DFT results

We ran HSE06+D3(BJ) on a near-interface O dangling bond bonded to two Al for a-Al2O3 on 1L-MoS2 (distance from interface 1 into the amorphous Al2O3: 1.2 Å) (remark: one site in one model; a metastable level; the defect moves or rebonds away from this site; includes a wider rearrangement of the stack; not converged with the cell's size; its depth differs with its charge; this method missed its lab check) and found that its E_t − E_V (+1/0, ML MoS2) is 1.23 eV, its transition level below conduction band of monolayer MoS2 (+1/0) is 0.89 eV, its (+1/0) charge transition level above the VBM of amorphous Al2O3 is 1.82 eV and its CTL (+1/0) depth below the a-Al2O3 CBM is 3.62 eV.

We ran r2SCAN+rVV10 on an O dangling bond (backed by one Hf) near the interface of amorphous HfO2 on monolayer MoS2 (2.0 Å into the amorphous HfO2 from interface 1) (remark: one site in one model; the same calculation in HSE06 missed its lab check) and found that its E_t − E_V (+1/-1, ML MoS2) is 0.42 eV.

When a onefold-coordinated O atom bonded to a single Si near the interface of amorphous SiO2 on monolayer MoS2 (distance from interface 1 into the amorphous SiO2: 0.5 Å) is calculated with TASK (remark: one site in one model; a metastable level in HSE06; includes a wider rearrangement of the stack; not converged with the cell's size; the same calculation in HSE06 missed its lab check), the E_t − E_V (+1/0, ML MoS2) is 0.43 eV and the E_t − E_V (0/-1, ML MoS2) is 0.17 eV.

We ran HSE06+D3(BJ) on a Mo vacancy near the interface of h-BN on monolayer MoS2 (monolayer MoS2 side of interface 2, 3.1 Å in, site with 6 S neighbours) (remark: one site in one model; one charge is only metastable; the carrier is trapped on other atoms nearby; not converged with the cell's size; a broken-symmetry spin state; this method missed its lab check) and found that its E_t − E_V (+2/+1, ML MoS2) is -0.32 eV, its transition level below conduction band of monolayer MoS2 (+2/+1) is 2.44 eV, its transition level above valence band of h-BN (+2/+1) is 0.09 eV and its transition level below conduction band of h-BN (+2/+1) is 5.44 eV.